Task: estimate the r²SCAN molecular dynamics result for the recoil ejection of TiO from the surface of initially bare TiN(100), then modified (N replaced by O: 5.6 per nm²) (kick along the outward normal to the group TiO as a whole with ligands that it shared with its neighbours, which has 3 Ti-N, 1 Ti-O and 4 O-Ti bonds to the surface and whose Ti lies 0.27 Å below the highest atom, 0.71 nm² cell at 0 K, one trajectory after a recoil of 11.17 eV).
Answer: magnetic moment within the TiO's atomic spheres (at 9.2 fs) 0.78 μB, magnetic moment within the TiO's atomic spheres (at 19.35 fs) 1.18 μB, magnetic moment within the TiO's atomic spheres (at 30.47 fs) 1.45 μB, magnetic moment within the TiO's atomic spheres (at 43.15 fs) 1.34 μB, magnetic moment within the TiO's atomic spheres (at 60.35 fs) 1.24 μB and magnetic moment within the TiO's atomic spheres (at 79.23 fs) 1.74 μB